{"compound": "MoMn4Zn", "space_group": "F-43m", "method": "DFT (r2SCAN)", "mean atomic volume [A^3/atom]": 12.9}
{"compound": "Ti2Pd2Cu2GaAl", "space_group": "P-4m2", "method": "DFT (r2SCAN)", "plasma energy ħω_p [eV]": 3.23, "rms Fermi velocity ⟨v_F²⟩^(1/2) [×10⁵ m/s]": 3.60, "ρλ [×10⁻¹⁶ Ω m²]": 17.8, "smallest principal plasma frequency [eV]": 3.22, "highest plasma frequency ω_p in any direction [eV]": 3.24, "ρ_0λ along the best axis [×10⁻¹⁶ Ω m²]": 17.6}
{"compound": "Sr3CaNi", "space_group": "Pm-3m", "method": "DFT (r2SCAN)", "density of states at the Fermi level [per eV per atom]": 0.65}
{"compound": "Ti4VSiSb2", "space_group": "I4/mcm", "method": "DFT (r2SCAN)", "V-site μ_spin magnitude (incl. SOC) [μB]": 1.41}
{"compound": "CaIrGaAl3", "space_group": "Pmma", "method": "DFT (r2SCAN)", "partial DOS of Ca 3d states at E_F per eV and Ca atom": 0.20, "partial DOS of Ir 5d states at E_F per eV and Ir atom": 0.22, "partial DOS of Ga 4s states at E_F per eV and Ga atom": 0.017, "partial DOS of Ga 4p states at E_F per eV and Ga atom": 0.27, "partial DOS of Al 3p states at E_F per eV and Al atom": 0.22}
{"compound": "HgZnSe2", "space_group": "R3m", "method": "r2SCAN+rVV10", "electron eff. mass (ab plane) [mₑ]": 0.038, "conduction-band effective mass along c [mₑ]": 0.065}
{"compound": "CeNiAl", "space_group": "P-62m", "method": "DFT (r2SCAN)", "L*": 77, "redness (a*)": 1, "CIELAB b*": -4, "colour coordinate C* (CIELAB)": 5}
{"compound": "Ti2CrNi9", "space_group": "P4/mmm", "method": "DFT (r2SCAN)", "plasma energy ħω_p [eV]": 2.52, "rms Fermi velocity ⟨v_F²⟩^(1/2) [×10⁵ m/s]": 1.81, "ρλ [×10⁻¹⁶ Ω m²]": 23.0, "smallest principal plasma frequency [eV]": 2.06, "highest plasma frequency ω_p in any direction [eV]": 2.72, "ρ_0λ along the best axis [×10⁻¹⁶ Ω m²]": 18.5}